Computed values

We ran r2SCAN+D4 on IrSbTe [P213, no. 198] and found that its hole effective mass in the lightest direction is 0.32 m₀, its hole effective mass in the heaviest direction is 0.32 m₀, its hole density-of-states effective mass is 1.82 m₀, its splitting between the top two valence bands at the VBM is 0.66 eV, its minimum energy spacing between the highest and second-highest valence bands near the band edge is 0.36 eV and its abs(E_v↑ − E_v↓) is 0.00 eV.